Computed values

Task: estimate the DFT-PBE result for the (010) niobium(V) oxide surface (space group Pmmn) (12.9 Å film) (remark: doubtful: it includes the strain energy of another functional's geometry).
Answer: surface energy γ 0.51 J/m²

Task: estimate the DFT-PBE result for the (010) W2Ag surface (space group Fmmm) (6.6 Å film).
Answer: surface energy γ 2.07 J/m²

Task: estimate the DFT-PBEsol result for the (11-20) Hg3SeTe2 surface (space group P3m1) (9.1 Å film).
Answer: surface energy γ 0.15 J/m²

Task: estimate the PET-OMAD-S (machine-learned potential) result for the (010) Mo3WSi8 surface (space group Immm) (3.9 Å film).
Answer: surface energy γ 2.43 J/m²

Task: estimate the PET-OMat-S (machine-learned potential) result for the (010) FeB-type titanium monosilicide surface (7.2 Å film).
Answer: surface energy γ 1.87 J/m²

Task: estimate the DFT-PBE result for the (100) marcasite-type copper diselenide surface (12.5 Å film) (remark: doubtful: it includes the strain energy of another functional's geometry).
Answer: surface energy γ 0.33 J/m²

Q: What does DFT-PBEsol give for the (100) AgCuIn4 surface (space group I422) (6.8 Å film)?
A: The surface energy γ is 0.65 J/m².

Task: estimate the r2SCAN+rVV10 result for the (010) Ga2AlAsSb2 surface (space group Imm2) (8.6 Å film) (remark: doubtful: it includes the strain energy of another functional's geometry).
Answer: surface energy γ 0.71 J/m²

Task: estimate the DFT-PBEsol result for the (100) surface of Ag2NiSn (space group Pmn21) (9.1 Å film).
Answer: surface energy γ 0.95 J/m²

Q: What does DFT-PBEsol give for the (110) zinc-blende gallium antimonide surface (space group F-43m) (10.8 Å film)?
A: The surface energy γ is 0.57 J/m².

Task: estimate the PET-OMAD-S (machine-learned potential) result for the (100) HfSnS4 surface (space group P21) (12.4 Å film).
Answer: surface energy γ 0.48 J/m²

Q: What does DFT-PBE give for the (111) surface of WCo3 (space group Pm-3m) (6.2 Å film)?
A: The surface energy γ is 2.71 J/m².

Task: estimate the DFT-PBE result for the (10-10) ZrTaC2 surface (space group R-3m) (5.6 Å film) (remark: doubtful: it includes the strain energy of another functional's geometry).
Answer: surface energy γ 3.57 J/m²

Task: estimate the DFT-r2SCAN result for the (11-20) Ti2CN surface (space group R-3m) (7.5 Å film) (remark: doubtful: it includes the strain energy of another functional's geometry).
Answer: surface energy γ 3.41 J/m²

Task: estimate the SevenNet-l3i5 (machine-learned potential) result for the (11-20) MnZnS2 surface (space group P3m1) (7.7 Å film) (remark: not the ground state).
Answer: surface energy γ 0.35 J/m²

Task: estimate the vdW-DF-cx result for the (100) bismuth arsenide surface (space group C2/m) (3.6 Å film) (remark: doubtful: it includes the strain energy of another functional's geometry).
Answer: surface energy γ 0.31 J/m²